## Ti2Si3C5 in I-4m2
MACE-MPA-0 (machine-learned potential) results
average volume per atom: 11.6 A^3/atom